First-principles data

Task: estimate the DFT (PBEsol) result for ordered W0.25Mo0.75N in P-3m1 (-2% biaxial strain in the (0001) plane).
Answer: electronic DOS in a window of about ±0.2 eV centered on the Fermi energy 0.365 states/eV per atom, E_strain 19.45 meV atom⁻¹ and average in-plane stress (tensile positive) -16.39 GPa

Q: What does DFT (PBEsol) give for VTaS5 in I4mm (at 1 GPa)?
A: The electronic DOS in a window of about ±0.2 eV centered on the Fermi energy is 0.565 states/eV per atom.

Q: What does AM05 give for Zr3Ag in Pm-3m?
A: The electronic DOS in a window of about ±0.2 eV centered on the Fermi energy is 1.307 states/eV per atom and the mean magnitude of the group velocity on the Fermi surface is 2.812 10⁵ m/s.

Q: What does DFT (PBEsol) give for NiPdPt2Si4 in Pm (+2% biaxial strain in the (100) plane, other dimensions held)?
A: The electronic DOS in a window of about ±0.2 eV centered on the Fermi energy is 0.305 states/eV per atom, the E_strain is 13.95 meV atom⁻¹ and the average in-plane stress (tensile positive) is 7.437 GPa.

Q: What does rev-vdW-DF2 give for NbGaC2 in P-3m1 (on the lattice of NbSiC2)?
A: The electronic DOS in a window of about ±0.2 eV centered on the Fermi energy is 0.193 states/eV per atom.

Task: estimate the DFT (PBEsol) result for CuCo2Ru in Cm (+3% biaxial strain in the (100) plane).
Answer: electronic DOS in a window of about ±0.2 eV centered on the Fermi energy 1.356 states/eV per atom, mean magnitude of the group velocity on the Fermi surface 2.145 10⁵ m/s, spin polarisation near the Fermi level -32.76 % and maximum atom-resolved spin moment 1.681 μ_B

Q: What does DFT (PBEsol) give for SnSiTe in P4/nmm?
A: The electronic DOS in a window of about ±0.2 eV centered on the Fermi energy is 0.410 states/eV per atom.

Task: estimate the DFT (PBEsol) result for WP in I41md (+3% uniaxial strain along [100], other dimensions held).
Answer: electronic DOS in a window of about ±0.2 eV centered on the Fermi energy 0.542 states/eV per atom, mean magnitude of the group velocity on the Fermi surface 4.730 10⁵ m/s, E_strain 16.08 meV atom⁻¹ and uniaxial tensile stress (negative in compression) 11.80 GPa

Q: What does DFT (PBEsol) give for a sheet of FeBr2 (+2% biaxial strain in its plane)?
A: The electronic DOS in a window of about ±0.2 eV centered on the Fermi energy is 0.941 states/eV per atom, the spin polarisation near the Fermi level is -100 %, the maximum atom-resolved spin moment is 3.461 μ_B, the E_strain is 4.440 meV atom⁻¹ and the average in-plane stress σ_2D (+ tensile, − compressive) is 0.939 N/m.

Task: estimate the DFT (PBEsol) result for RuTaBa2O6 in P4/mmm (-3% uniaxial strain along [100], other dimensions held).
Answer: electronic DOS in a window of about ±0.2 eV centered on the Fermi energy 0.378 states/eV per atom, spin polarisation near the Fermi level -5.70 % and maximum atom-resolved spin moment 0.195 μ_B

Q: What does DFT (PBE) give for Ti2SiGe3 in C2?
A: The electronic DOS in a window of about ±0.2 eV centered on the Fermi energy is 0.369 states/eV per atom.

Task: estimate the r2SCAN meta-GGA result for Ba2ZrFeO6 in Fm-3m (at 12 GPa).
Answer: electronic DOS in a window of about ±0.2 eV centered on the Fermi energy 0.376 states/eV per atom, spin polarisation near the Fermi level -99.99 % and maximum atom-resolved spin moment 1.728 μ_B

Q: What does DFT (PBE) give for ordered Zr0.5Ti0.5N in R-3m (-3.6% uniaxial strain along [11-20], other dimensions held)?
A: The electronic DOS in a window of about ±0.2 eV centered on the Fermi energy is 0.384 states/eV per atom, the E_strain is 21.70 meV atom⁻¹ and the uniaxial tensile stress (negative in compression) is -18.19 GPa.

Task: estimate the r²SCAN+rVV10 result for Ta2Se5 in Cmmm.
Answer: electronic DOS in a window of about ±0.2 eV centered on the Fermi energy 0.574 states/eV per atom

Q: What does DFT (PBEsol) give for Al2NiRu in Cmmm?
A: The electronic DOS in a window of about ±0.2 eV centered on the Fermi energy is 0.243 states/eV per atom.

Task: estimate the DFT (PBEsol) result for an ultrathin sheet of PtZrSe3Te (-1% biaxial strain in its plane).
Answer: electronic DOS in a window of about ±0.2 eV centered on the Fermi energy 0.275 states/eV per atom, E_strain 2.052 meV atom⁻¹ and average in-plane stress σ_2D (+ tensile, − compressive) -0.738 N/m